DFT results

At the transition-state theory on rev-vdW-DF2//r2SCAN+rVV10 level, the reaction O-H* + Ru(tmm)(CO)3 → O-Ru(CO)3(tmm·H)* (Ru(tmm)(CO)3 = tricarbonyl(trimethylenemethane)ruthenium) at a full inhibitor layer of trimethoxy(propyl)silane (bound by Si(nPr)(OMe)3 + H* → SiC5H13O2* + CH4O; 2.8 per nm²), less one molecule per cell, on amorphous SiO2 with 4.1 OH per nm² (1.45 nm² cell, gas at 10 Pa) (remark: not checked against measurements; an unconfirmed saddle; one patch of a glass that a learned potential made; the product can fall back, so it assumes a further step that takes 1 s; the slab has a lower form; with estimated vibrations) shows a log10(r_net / s⁻¹) per site at 150 °C, competing reactions neglected of -13.9, a log10(r_net / s⁻¹) per site at 250 °C, competing reactions neglected of -14.0 and a log10(r_net / s⁻¹) per site at 350 °C, competing reactions neglected of -14.0.